Computed values

CsTbSiS4 [P212121], at 300 K | r2SCAN+rVV10 | median v_g of heat-carrying phonons along the κ_max direction: 1.3 km/s | median relaxation time τ of the heat carriers in the direction of maximum thermal conductivity: 9.0 ps
Sr6CaSn(BO3)6 [R-3] | r2SCAN | electronic part of the relative permittivity (ε_el): 3.01 | ionic dielectric constant: 7.70 | RI: 1.73 | linear birefringence: 0.009 | reflectance in the transparent region below the gap: 0.072 | electronic polarizability: 38.5 Å³ per formula unit
ScGaO3 [R-3], at 300 K | r2SCAN | frequency at 50% cumulative lattice thermal conductivity for 100 nm grains: 115 cm-1 | frequency at 90% cumulative lattice thermal conductivity for 100 nm grains: 280 cm-1
PrAu3Al7 [R-3c] | r2SCAN | maximum phonon energy: 43 meV
Y2TiMoO8 [I-4], electrons | r2SCAN + spin-orbit coupling | thermopower S with 1e+18 carriers/cm³ at 300 K: -699 μV/K | thermopower S with 1e+19 carriers/cm³ at 300 K: -501 μV/K | thermopower S with 1e+20 carriers/cm³ at 300 K: -303 μV/K | thermopower S with 1e+21 carriers/cm³ at 300 K: -118 μV/K
ZnAlPS [R3m] | r2SCAN | isotropic average of the static dielectric tensor: 9.2 | mean polar optical phonon energy: 47 meV | mean phonon frequency: 32 meV
Ba3Sr3Sb2N2 [P63/mmc] | HSE06 + spin-orbit coupling | 600 K thermoelectric power (TEP) without doping: 184 μV/K | 900 K thermoelectric power (TEP) without doping: 61 μV/K
LiMgAlF6 [P321], at 300 K | r2SCAN | κ_lat: 5.8 W/m-K | lattice thermal conductivity κ_pure of isotopically pure material: 5.8 W/m-K | lattice thermal conductivity including grain-boundary scattering (100 nm grains): 4.5 W/m-K | lattice component of thermal diffusivity: 1.8 mm²/s | volumetric heat capacity at constant volume: 3.23 MJ/(m³ K) | C_v-weighted anharmonic phonon linewidth as % of frequency: 2.0
La6UO12 [R-3], conduction electrons | HSE06 + spin-orbit coupling (remark: The electrons are so heavy that they may hop rather than move in bands, which the calculation assumes) | thermopower S with 1e+18 carriers/cm³ at 300 K: -743 μV/K | thermopower S with 1e+19 carriers/cm³ at 300 K: -544 μV/K | thermopower S with 1e+20 carriers/cm³ at 300 K: -345 μV/K | thermopower S with 1e+21 carriers/cm³ at 300 K: -134 μV/K
GeSiON2 [P21] | r2SCAN | largest linear electro-optic coefficient: 1.03 pm/V | maximum n³r: 6.80 pm/V | maximum electro-optic figure of merit n³r/ε (ε along the field): 0.98 pm/V
B8O [Cm], at 600 K | r2SCAN | κ_lat: 38 W/m-K | lattice thermal conductivity κ_pure of isotopically pure material: 40 W/m-K | lattice thermal conductivity including grain-boundary scattering (100 nm grains): 19 W/m-K | lattice component of thermal diffusivity: 8.9 mm²/s | volumetric heat capacity at constant volume: 4.30 MJ/(m³ K) | C_v-weighted anharmonic phonon linewidth as % of frequency: 0.45
La4N2S3 [Pnnm] | r2SCAN | effective longitudinal optical phonon frequency: 45 meV
InPSeS3 [P1] | r2SCAN and r2SCAN+rVV10 | largest linear electro-optic coefficient: 8.79 pm/V | maximum n³r: 124 pm/V | maximum electro-optic figure of merit n³r/ε (ε along the field): 13.9 pm/V
HgSb2 [P-3m1] | r2SCAN | superconducting gap Δ: 0.37 meV | relative spread of SC gap values: 30 % | London magnetic penetration depth: 52 nm | coherence length in the superconducting state: 320 nm | electronic specific heat coefficient γ including electron-phonon enhancement: 3.7 mJ/(K² mol of formula units) | D(E_F) including both spins: 0.30 per eV per atom
Ba3YRhO6 [R-3c] | r2SCAN | 298 K rms displacement ⟨u_c²⟩^(1/2) of barium atoms: 0.080 Å | rms displacement of Ba perpendicular to c at 298 K: 0.078 Å | 298 K rms displacement ⟨u_c²⟩^(1/2) of yttrium atoms: 0.062 Å | rms displacement of Y perpendicular to c at 298 K: 0.066 Å | 298 K rms displacement ⟨u_c²⟩^(1/2) of rhodium atoms: 0.056 Å | rms displacement of Rh perpendicular to c at 298 K: 0.061 Å
Zn2TeSe [R3m] | r2SCAN and r2SCAN+rVV10 | ordinary refractive index: 2.686 | refractive index n_c (E ∥ c): 2.689